First-principles data

crystal  space group  system  method  remark  change in work function (Φ − Φ_clean) [eV]
cubic copper (Cu)  Fm-3m, No. 225  atomic B adsorbate on the (111)-oriented surface, unreconstructed, B step (close-packed, triangular microfacet), vicinal (332), terrace width 11.7 Å, 1 B per 7.6 Å of step, B at the step bonded to 1 step-foot, 2 step-edge and 2 terrace Cu  DFT-PBEsol  converged only to about 0.04 eV  0.18